First-principles data

r²SCAN run on GeNb (space group P2_13) finished: formation enthalpy = -0.39 eV atom⁻¹
a dielectric-dependent hybrid+SOC run on β-Al1.25In0.5Ga0.25O3/β-Ga2O3 heterojunction grown on β-Ga2O3(010) (remark: this method failed a lab check: barrier for holes) finished: band offset VBM(β-Al1.25In0.5Ga0.25O3) − VBM(β-Ga2O3) = -0.121 eV